Calculated properties

When Sc2Al (space group P63/mmc) is calculated with MS2, the μ_spin(Sc) is 0.14 μ_B.